formula; space group; functional; enthalpy of formation [eV atom⁻¹]
Ra3GeO; No. 62; r2SCAN+rVV10; -1.37
Cs2SrSnBr6; I4/m; r2SCAN+rVV10; -1.80